DFT results

first-order saddle point along the gas-phase abstraction path from TaI5 + CH3 to TaI4 + CH3I, on the doublet potential energy surface / ωB97X-D3(BJ) / magnitude of the imaginary frequency 266 cm-1 / total Hirshfeld charge on the first reactant's atoms -0.01 e / net spin population on the first reactant's atoms 0.26
amorphous Si3N4, surface groups: 4.3 NH2/nm² + 4.3 NH/nm², inhibitor layer of butyltrihydroxysilane (bound by Si(nBu)(OH)3 + NH2* → SiC4H11O3* + NH3), A = 1.16 nm² per cell / ωB97M-V//r2SCAN+rVV10 (remark: r2SCAN+rVV10 missed its lab check on layers' densities and losses; one patch of a glass that a learned potential made; the slab has a lower form) / saturation coverage (until sites run out or further molecules gain over 0.5 eV less than the first) 3.4 molecules per nm²
reaction Ti(CH3CH(CH3)OH)(CH3CH(CH3)O)2(NH)* → Ti(CH3CH(CH3)O)2(NH)* + CH3CH(CH3)OH* on N/Ti-terminated TiN(100) / RPBE//rev-vdW-DF2 (remark: this method puts whole depositions too far uphill) / reaction energy (each species adsorbed separately) -0.08 eV
the gas-phase dissociative ionization e⁻ + SiCl3(OiPr) → SiCl3 + OiPr⁺ (rearranged) + 2 e⁻ / PBE0-D3(BJ)//ωB97X-D3(BJ) (remark: not checked against measurements) / thermochemical threshold energy at 0 K 10.47 eV
amorphous InGaZnO4 quenched at 270 K/ps, In atom (bonded to 6 O at 2.10 to 2.57 Å), defect-free, melt-quenched sample 6 / HSE06 on r2SCAN geometries (remark: such values missed their lab check, which had only other elements; a learned potential made the glass) / quadrupole coupling C_Q of ¹¹⁵In 163 MHz
gas-phase dissociation ZrCl2(OEt) → ZrCl(OEt) + Cl / B2GP-PLYP-D3(BJ)//ωB97X-D3(BJ) (remark: not checked against measurements; a ground state's spin is unsure) / bond dissociation energy at 0 K 5.42 eV
HF adsorbate on a fluorinated m-ZrO2(-111) slab, 18.0 F atoms/nm², molecularly adsorbed at 0.75 per nm² / HSE06-D3//r2SCAN+rVV10 (remark: not checked against measurements; the surface is metastable, as it has a lower form) / adsorption energy (negative if bound) -0.65 eV
Si3Ge (P-4m2) doped with indium to 2.5×10²⁰ cm⁻³ (2.08% of the germanium sites), periodically doped ordered alloy, neutral impurities, r2SCAN cell parameters from before doping, excluding SOC / DFT-r2SCAN (remark: not checked against measurements) / shift on doping of the lowest level into which the valence band edge splits -0.214 eV / spectral weight of the lowest level into which the valence band edge splits 17 % / shift on doping of the second-lowest level into which the valence band edge splits 0.098 eV / spectral weight of the second-lowest level into which the valence band edge splits 80 %
wet chemical oxidation of the Si-Si bond of Si(OH)3-SiH3 (Si cluster model) with aqueous Br2, oxidation in a single elementary step, 1 molar etchant, 3 more waters included explicitly / B3LYP-D4/C-PCM (remark: this method missed its lab check) / Gibbs energy rise at 25 °C (between the two points that set ωB97M-V's barrier) 60.0 kJ/mol
Si, substitutional Zn adjacent to substitutional Ge, charge -1, spin 1/2, about Cs symmetry, nucleus: Si with 4 Si at 2.35 to 2.36 Å, 3.81 Å from the atom with the most spin / DFT-HSE06 (remark: sensitive to the k-mesh; the isotropic part lacks core polarization) / principal ²⁹Si hyperfine value (smallest in size) -11.3 MHz / principal ²⁹Si hyperfine value (middle in size) -11.8 MHz / principal ²⁹Si hyperfine value (largest in size) -25.3 MHz
the gas-phase ion-pair formation e⁻ + GaMe2(PH3) → GaMe(PH3)⁺ + CH3⁻ + e⁻ / ωB97M-V//ωB97X-D3(BJ) (remark: not checked against measurements) / thermochemical threshold energy at 0 K 8.44 eV
4H-SiC in No. 186, C-site O adjacent to Si-site B, minimum-energy configuration at every charge state / DD-r2SCAN (remark: not checked against measurements) / relaxation volume (charge +1, Fermi level at the valence band top) -6.5 Å³ / relaxation volume (charge +1, Fermi level at the conduction band bottom) -6.1 Å³ / slope of the formation energy with tensile biaxial strain in the (001) plane (charge +1, Fermi level at the valence band top) 83 meV/% / slope of the formation energy with tensile strain under uniaxial stress along [100] (charge +1, Fermi level at the valence band top, minimum over orientations) -12 meV/% / slope of the formation energy with tensile strain under uniaxial stress along [100] (charge +1, Fermi level at the valence band top, maximum over orientations) 122 meV/%
second transition state in the aqueous oxidation of the Ge-Si bond of GeH(SiH3)F-SiH3 (a cluster model of SiGe) by peracetic acid, 3 further explicit waters, etchant at 1 mol/L, multistep oxidation; at this point: Ge-O forms, Ge-Si breaks, O-O breaks and H transfer / B3LYP-D4/C-PCM / Ge-Si distance (bond to the leaving group) 2.469 Å / magnitude of the imaginary frequency 439 cm-1 / Ge-O distance (forming bond) 2.709 Å / angle between the forming bond and the bond to the leaving group 40 degrees
hydroxylated α-Al2O3(0001), with 15.3 bridging OH per nm², ordered monolayer of the aminosilane C12H29NSi (O-H* + R-SiMe2(NMe2) → O-SiMe2R* + HNMe2, R = octyl) / rev-vdW-DF2 (remark: this kind of calculation missed its lab check) / packing density with the lowest energy per molecule (out of 2.04, 2.56 and 3.41) 2.56 molecules/nm²
a-Si2N2O, one triplet O2 molecule, at the diffusion bottleneck of one model cell, within a ring of 5 silicon, 4 nitrogen and 1 oxygen atoms, centred 1.9 Å from the nearest atom of the undistorted glass, with a closest contact of 2.20 Å between O and O / r2SCAN+rVV10 (remark: not checked against measurements; a learned potential made the glass; the search can miss sites where the gas takes an electron or reacts; for the intact gas, which may also react with the glass; the gas is partly an ion, which semilocal DFT favours) / barrier to permeation (highest point of the easiest path through the glass, relative to the free gas) 3.64 eV / barrier to diffusion (highest point of the easiest path through the glass, relative to the lowest site) 3.66 eV / zero-point correction to the barrier to permeation 0.05 eV
dried amorphous SiO2, with strained, exposed Si and 1.4 free OH per nm², N atom (in C3H8N; bonded to 2 C, and to Si of the surface) of reacted Hf(NEtMe)4 (split into C6H16HfN2 (on O and Si) and 2 × C3H8N (on Si)), coverage 0.69 per nm² / r2SCAN ΔSCF on r2SCAN+rVV10 geometries (remark: its lab check passed, but had no case like this; one small patch, and a learned potential made the glass; the surface is metastable, as it has a lower form; other products may be lower) / core-level N 1s binding energy (from the vacuum level of the adsorbate-free surface, calibrated to one measured line) 403.77 eV